r2SCAN+rVV10 gives the reaction Ru(dmbd)(CO)3 → Ru(dmbd)(CO)2* + CO* (Ru(dmbd)(CO)3 = tricarbonyl(2,3-dimethylbutadiene)ruthenium) at a full inhibitor layer of ethanol (bound by EtOH → C2H5O* + ½ H2; 4.7 per nm²) on bare Cu(111) (1.48 nm² cell) (remark: not checked against measurements; from a constrained structure, not a true saddle; the inhibitors move aside, over an unknown barrier) a ΔE‡ relative to the separated reactants of 0.55 eV and an Ea from the adsorbed state of 1.03 eV.

r2SCAN+rVV10 on rescaled rev-vdW-DF2 geometries predicts that one sulfur atom incorporated on the silicon sublattice of CoSi at 0.6 Å below the Co/Si-terminated (100) face (structural relaxation displaces sulfur from the site) (remark: the same calculation in rev-vdW-DF2 missed its lab check on pure metals; the slab may have a lower magnetic state; the clean slab may be magnetic) has a substitution energy of S for Si (S referenced to gas-phase H2S minus H2, Si to solid Si) of 0.43 eV.

HSE06 (partly with r2SCAN force constants) + T-matrix and Boltzmann transport predicts that Nb on Ga's site in beta-Ga2O3 [C2/m] (octahedral Ga site, charge +2, no free-carrier scattering, 1e20 defects/cm³, averaged over directions) (remark: the same calculation in r2SCAN missed its lab check on dopants that give free carriers) has a phonon thermal conductivity at 300 K with the defect's mass mismatch but unchanged force constants of 16.1 W/m·K.

LC-ωPBE-D3(BJ)/SMD//B3LYP-D4 gives aqueous-phase H2PO4⁻-induced Zn–O cleavage of Zn(OH)(H2O)2–OZn(OH)(H2O)2 (a cluster representing an oxide of In, Ga, Zn or Sn, such as IGZO or ITO) (3 additional explicit water molecules, 1 M etchant, alternative to the lowest pathway found, incoming group binds to the metal first) (remark: this method missed its lab check; the metal has fewer neighbors than in many solids, so may react far more easily than its film; the metal may hold too few waters; ωB97M-V's barriers on metals are below measured ones; forms with a further bridge, which can be much lower, were left out) a ΔG‡ at 25 °C (maximum rise in G from the reactants or any prior minimum) of 27.4 kJ/mol.

DFT-r2SCAN gives an In atom (bonded to 6 O; 3.51 Å from the defect) at an O vacancy (charge 0; the missing O was bonded to 1 In and 2 Ga; nearest metals Ga at 1.5 Å, Ga at 1.6 Å, In at 2.7 Å, Zn at 3.3 Å and In at 3.5 Å) in In-Ga-Zn oxide (amorphous, 1:3:2 metal atomic ratio) (remark: such values missed their lab check, which had only other elements; a learned potential made the glass) a ¹¹⁵In NMR quadrupolar coupling parameter C_Q of 94 MHz and an EFG tensor asymmetry of 0.49.

HSE06 on r2SCAN geometries predicts that a Zn atom (neighbours O at 1.92, 1.97, 2.10 and 2.38 Å; H at 1.78 Å; nearest metal Zn at 2.72 Å; 1.78 Å from the defect) at interstitial H (charge 0; as H on metal; nearest metals Zn at 1.8 Å, Ga at 2.6 Å, Zn at 2.8 Å, In at 2.8 Å and In at 3.1 Å) in In-Ga-Zn oxide (amorphous, 4:2:3 metal atomic ratio) (remark: a learned potential made the glass; the structure isn't a minimum in HSE06; the isotropic part lacks core polarization; this form is never the stable one in HSE06) has a ⁶⁷Zn Fermi contact coupling constant of 19.8 MHz, a zinc-67 principal hyperfine parameter A of smallest magnitude of 7.9 MHz, a principal value of A(⁶⁷Zn) with the second-largest magnitude of 16.0 MHz and a largest-magnitude principal component of the zinc-67 hyperfine interaction of 35.5 MHz.

DFT-r2SCAN predicts that a Ga atom (with a share of the trapped electrons; neighbours O at 1.88, 1.90 and 1.91 Å; nearest metal In at 2.66 Å; 3.06 Å from the defect) at interstitial H (charge -1; as a hydroxyl; nearest metals Ga at 2.4 Å, Zn at 2.5 Å, Zn at 2.9 Å, Zn at 2.9 Å and Ga at 3.1 Å) in a-InGaZnO4 cooled at a rate of 3 × 10¹² K/s (remark: not checked against measurements; a learned potential made the glass; metals trap two of the electrons, and in HSE06 such forms are almost never as stable as charge +1; without the cell's charged background, about 0.2 eV higher per unit of positive charge; with the core hole its sign may differ) has an initial-state gallium 1s core-electron binding energy minus its mean value in the film without defects of 0.06 eV and an initial-state contribution to the Ga 1s binding energy shift, referenced to the same atom with no defect present of 0.29 eV.

HSE06-D3//r2SCAN+rVV10 gives acetylacetone (enol) adsorbed on bare bixbyite In2O3(111) (molecularly adsorbed at 0.56 per nm²) (remark: at best metastable, as a reacted form is lower in r2SCAN+rVV10) an adsorption energy (negative if bound) of -1.91 eV.

transition-state theory on r2SCAN+rVV10 predicts that triethylaluminium adsorbed on a full inhibitor layer of (dimethylamino)trimethylsilane (bound by SiMe3(NMe2) + H* → SiC3H9* + C2H7N; 2.8 per nm²), less one molecule per cell, on amorphous SiO2 with 4.1 OH per nm² (1.45 nm² cell) (remark: not checked against measurements; one patch of a glass that a learned potential made; the slab has a lower form; with estimated vibrations) has an Arrhenius activation energy Ea,des for desorption of the intact molecule, T = 250 °C of 1.03 eV, a log10 A (s⁻¹), molecular desorption, 250 °C of 19.4, a log10 of the molecular desorption rate constant in s⁻¹ at 150 °C of 7.1, a log10 of the molecular desorption rate constant in s⁻¹ at 250 °C of 9.5 and a log10 of the molecular desorption rate constant in s⁻¹ at 350 °C of 11.1.

r2SCAN+rVV10 predicts that the reaction Al* + 3 F* + 2 H2(g) → Al vacancy + AlH2F(g) + 2 HF(g) at a top Al atom (originally bonded to 3 O and 3 F) on fluorinated alpha-Al2O3(0001), 15.3 F/nm² (1.37 nm² surface cell) (remark: this method missed its lab check on which materials etch) has a net reaction energy per atom removed of 8.32 eV.

r2SCAN+rVV10 gives the reaction HfCp(NMe2)3 → C11H22HfN3* + H* (by C-H scission; HfCp(NMe2)3 = (cyclopentadienyl)tris(dimethylamido)hafnium) at a full inhibitor layer of isopropanol (bound by iPrOH → C3H7O* + ½ H2; 4.0 per nm²) on bare W(110) (1.48 nm² cell) a reacting C···H separation at the transition state of 1.76 Å, a reacting H···W separation at the transition state of 1.88 Å and a reacting C···W separation at the transition state of 2.60 Å.

optB88-vdW//rev-vdW-DF2 gives CHCHCHCHCH adsorbed on Ni/Si-terminated NiSi(111) (remark: the same calculation in rev-vdW-DF2 missed its lab check) a formation energy with CH4(g) and H2(g) as reference states of 4.72 eV.

ωB97M-V/SMD//B3LYP-D4 gives the aqueous oxidation of the Si-Si bond of Si(SiH3)(OH)2-SiH3 (a cluster model of silicon) by peracetic acid with HF (3 further explicit waters, etchant at 1 mol/L, its parts already together, multistep oxidation) (remark: this method missed its lab check) a ΔG‡ at 25 °C (maximum rise in G from the reactants or any prior minimum) of 79.2 kJ/mol and a lg(k/s⁻¹) per bond from Eyring theory at 25 °C and c(preassociated etchant) = 1 mol/L of -1.1.

optB88-vdW//r2SCAN+rVV10 predicts that the reaction O-H* + MoCl5 → O-MoCl4* + HCl at a full inhibitor layer of butanethiol (bound by BuSH + OH* → C4H9S* + H2O; 4.1 per nm²), less one molecule per cell, on a-WO3 surface (4.1 OH nm⁻²) representing the native oxide of tungsten (1.46 nm² supercell) (remark: not checked against measurements; a structure isn't fully relaxed; one patch of a glass that a learned potential made) has a reaction energy including product desorption, relative to the separated reactants of 0.47 eV.

r2SCAN ΔSCF on r2SCAN+rVV10 geometries predicts that a Cl atom (bonded to B, and to Ru of the surface; one of 3 alike) of intact adsorbed BCl3 on adsorbate-free Ru (0001) facet (0.99 nm⁻² coverage) (remark: not checked against measurements; at best metastable, as a reacted form is lower) has a Cl 2p3/2 binding energy shift relative to Cl bonded to B in gas-phase BCl3 (work function of the adsorbate-free surface added) of -2.54 eV, an initial-state contribution to the Cl 2p3/2 core-level shift relative to Cl bonded to B in gas-phase BCl3, with the work function of the adsorbate-free surface added of 0.66 eV and an electronic relaxation part of the work-function-corrected chlorine 2p3/2 XPS shift vs. Cl attached to B in BCl3 vapour (Φ of the adsorbate-free surface added) of -3.20 eV.

optB88-vdW//rev-vdW-DF2 predicts that I loss from SiFI3* to give SiFI2* and I* on the Si-terminated (10-11) facet of hexagonal-phase MoSi2 (remark: the same calculation in rev-vdW-DF2 missed its lab check) has an energy barrier for the surface reaction from the adsorbed initial state of 0.62 eV and an energy of the activated complex relative to the reactant in the gas phase of -0.20 eV.